| Crystal | Symmetry | System | Theory | Remark | Result |
|---|---|---|---|---|---|
| orthorhombic C2 O6 Sn1 | C222 | - | HSE06@PBE | - | calculated direct band gap 3.827 eV |
| Bi2 Se1 Te2 | - | free-standing 2D crystal | GGA-PBEsol | - | calculated direct band gap 1.188 eV |
| CaMnO3 | P63/mmc | - | DFT-LDA | not the ground state | magnetic moment per atom 0.59 μ_B/atom |
| rhombohedral ordered Ga₀.₅In₀.₅As₀.₅Sb₀.₅ | R3m | +1.5% uniaxial strain along [0001] | DFT-LDA | - | calculated band-gap energy 0.00 eV |